First-principles data

crystal & symmetry & case & method & remark & result \\
\hline
Ni$_2$CuAl$_3$ & P2$_1$/m & neutral vacancy on the copper sublattice, 24 atoms per supercell, pure elements as reference & DFT-r2SCAN & - & energy of formation 0.34 eV \\
Ti2FeIn & P-1 & - & DFT-r2SCAN & - & mean atomic volume 16.5 Å³/atom \\
In$_2$Al$_2$P$_3$As & P3m1 & silicon substitutional on aluminum (next to 1 As and 3 P), 1 out of 8 & DFT-r2SCAN & - & unit-cell edge length a 4.057 Å; unit-cell parameter c 13.25 Å; average distance from the dopant site to its 4 nearest neighbors 2.408 Å; volume change per atom -0.287 % \\
La$_2$Au$_4$CuGa$_3$ & P$\bar{4}$m2 & palladium substitutional on gold (site 3 of 3), 25% Pd substitution & v2-sregTM & - & density of states N(E) averaged over approximately E$_F$ ± 0.4 eV 0.587 states/eV per atom \\
HfGeO$_4$(010) surface & Cmmm & film thickness 13.3 Å & LAK & doubtful: it includes the strain energy of another functional's geometry & surface formation energy 1.32 J m⁻² \\
HfTa3C2 & P-3m1 & Zr substituting for Hf, 1 in 6 & DFT-r2SCAN & - & unit-cell edge length a 6.297 Å; unit-cell parameter c 5.031 Å; average distance from the dopant site to its 3 nearest neighbors 2.294 Å; volume change per atom 0.225 % \\
Al$_2$SiGeO$_6$ & P31m & - & SevenNet-l3i5 (machine-learned potential) & - & Hill-averaged shear modulus G$_H$ 67.52 GPa; aggregate Young's modulus Y (VRH) 171.6 GPa; max. Γ phonon freq. (computed cell) 786.6 cm^-1; mixing energy relative to AlGeO$_3$ and AlSiO$_3$ in the P$\bar{3}$1m structure -16.20 meV atom⁻¹; Poisson's ratio (Hill) 0.271; polycrystalline longitudinal sound velocity 7.780 km s⁻¹ \\
MgZn$_2$Al$_2$ & I4/mmm & nickel substitutional on zinc, 1 out of 10 & AM05 & doubtful: it includes the strain energy of another functional's geometry & energy of substitution -0.71 eV \\
Zr$_4$Co$_7$Ge$_6$ & Im$\bar{3}$m & neutral cobalt-on-zirconium antisite, 34 atoms per supercell, pure elements as reference & r²SCAN+rVV10 & doubtful: it includes the strain energy of another functional's geometry & energy of formation 3.19 eV \\
Ba$_3$CaTe$_4$ & Cmmm & - & HISS & - & computed maximum bandgap in the neighbourhood of the Fermi energy 2.508 eV; computed energy separation between the highest filled and lowest empty states 2.508 eV \\
ThRh$_2$B$_2$C & I4/mmm & gallium substitutional on boron, 1 out of 10 & OFR2 & doubtful: it includes the strain energy of another functional's geometry & energy of substitution 1.76 eV \\
SrAlVO$_5$ & C2/c & neutral vacancy on the oxygen sublattice (3-fold site), 32 atoms per supercell, pure elements as reference & DFT-r2SCAN & - & energy of formation 4.19 eV \\
MgHfPtPd & F-43m & (110) surface, 4.6 Å film & HISS & - & density of states N(E) averaged over approximately E$_F$ ± 0.2 eV 0.483 states/eV per atom \\
Cd2HgS2Te & I-4m2 & Sb substituting for Te, 1 in 5 & r²SCAN+D3(BJ) & - & net spin magnetic moment per cell 1 μ_B; largest on-site spin moment 0.244 μ_B \\
Ti$_2$V$_2$C$_3$ & C2/m & - & DFT-PBEsol & - & mean atomic volume 10.6 Å³/atom \\
Ru$_6$NiAl$_7$ & R$\bar{3}$ & zinc substitutional on aluminum (next to 1 Ni and 7 Ru), 1 out of 14 & DFT-HSE06 & - & energy of substitution 2.03 eV \\
Cs$_2$AuMnBr$_6$(100) surface & I4/mmm & film thickness 15.4 Å & DFT-r2SCAN & - & CBM depth below vacuum 5.56 eV \\
Ta2Mo & C2/m & (100) surface, 16.0 Å film & r²SCAN+SOC & doubtful: it includes the strain energy of another functional's geometry & surface formation energy 3.21 J m⁻² \\
Ba2Zn6Sn3 & P31m & neutral Zn interstitial, 33-atom cell & AM05 & - & density of states N(E) averaged over approximately E$_F$ ± 0.4 eV 0.228 states/eV per atom \\
rutile RuO$_2$ & - & - & r²SCAN+D3(BJ)-ATM & - & density of states N(E) averaged over approximately E$_F$ ± 0.4 eV 0.617 states/eV per atom \\
Ta$_5$W$_2$(0001) surface & R$\bar{3}$m & film thickness 19.5 Å & DFT-PBEsol & - & E$_{vac}$ − E$_F$ 3.78 eV \\
SrAl$_2$S$_4$ & Cccm & neutral strontium-on-aluminum antisite, supercell size: 28 atoms & DFT-r2SCAN & - & average displacement of first-nearest-neighbor atoms away from the defect site 0.315 Å; maximum displacement of a host atom from its unrelaxed position 0.968 Å \\
Hf2ZrSnS8 & C2/m & sheet, 1 layer & rVV10 & - & CBM depth below vacuum 5.75 eV \\
Sc$_4$IrNi$_2$(0001) surface & R$\bar{3}$m & film thickness 7.2 Å & DFT-r2SCAN & - & average nearest-neighbor distance 2.669 Å; slab thickness d between the centres of the outermost atoms 5.415 Å; minimum interatomic distance 2.640 Å \\
La$_2$HFCl$_4$ & C2/m & - & HSE06+D3 & - & mean atomic volume 23.9 Å³/atom \\
MgPSe$_3$ & - & tellurium substitutional on selenium in a sheet, 1 out of 24 & SCAN+rVV10 & - & computed maximum bandgap in the neighbourhood of the Fermi energy 2.413 eV; computed energy separation between the highest filled and lowest empty states 2.413 eV \\
hexagonal-diamond Ge & P6$_3$/mmc & substitutional manganese, 1 out of 48 & DFT-PBEsol & - & computed energy separation between the highest filled and lowest empty states 0.000 eV \\
In4GaAs5 & Cm & neutral In vacancy (site 4 of 4), 30-atom cell & MS1 & - & largest on-site spin moment 0.229 μ_B \\
Rb3AuSn4 & Pmmn & - & DFT (LDA) & - & computed direct gap E$_g$,dir 0.875 eV \\
MoNi$_2$ & P6/mmm & - & BLYP & doubtful: it includes the strain energy of another functional's geometry & ΔH$_f$ -0.02 eV atom⁻¹ \\
TaRu2 & I41/amd & (001) surface, 6.0 Å film & DFT-HSE06 & - & E$_{vac}$ − E$_F$ 5.09 eV \\
V$_2$Pt$_9$Ag & P4/mmm & neutral silver-on-platinum antisite (site 3 of 4), supercell size: 24 atoms & DFT-PBEsol & - & density of states N(E) averaged over approximately E$_F$ ± 0.4 eV 0.939 states/eV per atom; spin polarization near the Fermi level 29.41 %; net spin magnetic moment per cell 2.006 μ_B; largest on-site spin moment 0.803 μ_B \\